Formula, Space group, Case, Functional, Remark, Result
monoclinic Mo1 Ta1 Ti1 W1, Pm, -, rev-vdW-DF2, -, density of states within about 0.2 eV of the Fermi level 1.038 states/eV per atom; mean Fermi velocity 3.935 10⁵ m/s
hexagonal Ag1 Cu1, P6_3/mmc, -, MS2, -, density of states within about 0.2 eV of the Fermi level 0.263 states/eV per atom; mean Fermi velocity 7.884 10⁵ m/s
Ba2ScRuO6, Fm-3m, -, DFT-PBEsol, not the ground state, density of states within about 0.2 eV of the Fermi level 0.288 states/eV per atom; spin polarisation near the Fermi level 43.04 %
rhombohedral Ca1 S1 Sb1 Y1, R3m, -, DFT-PBEsol, -, density of states within about 0.2 eV of the Fermi level 0.157 states/eV per atom; mean Fermi velocity 4.418 10⁵ m/s
tetragonal Au1 Ba1 In3, I4mm, +2% biaxial strain in the (110) plane, optPBE-vdW, -, "density of states within about 0.2 eV of the Fermi level 0.443 states/eV per atom; energy relative to the unstrained cell 4.784 meV/atom; mean in-plane stress, positive in tension 1.345 GPa"
Ti3RuPd4, P4/mmm, -, HSEsol, -, density of states within about 0.2 eV of the Fermi level 0.351 states/eV per atom
orthorhombic Cu3 Mo1, Pmmn, -, HISS, -, density of states within about 0.2 eV of the Fermi level 0.405 states/eV per atom
tetragonal B1 Ni1 Rh2 Ti1, P4/mmm, -, r²SCAN+rVV10, -, density of states within about 0.2 eV of the Fermi level 0.820 states/eV per atom; spin polarisation near the Fermi level 78.54 %; largest spin moment on one atom 0.696 μB
orthorhombic C1 Hf1 Nb2, Cmmm, -, PBEsol+SOC, -, density of states within about 0.2 eV of the Fermi level 0.545 states/eV per atom
EuGe2-type barium disilicide, -, -1.6% uniaxial strain along [11-20], DFT (LDA), -, "density of states within about 0.2 eV of the Fermi level 0.345 states/eV per atom; mean Fermi velocity 6.047 10⁵ m/s; energy relative to the unstrained cell 1.669 meV/atom; uniaxial stress, positive in tension -1.538 GPa"
HfSeTe, P3m1, -, mBEEF, -, density of states within about 0.2 eV of the Fermi level 0.186 states/eV per atom
AlB2-type vanadium diboride, P6/mmm, -, r²SCAN+SOC, -, density of states within about 0.2 eV of the Fermi level 0.382 states/eV per atom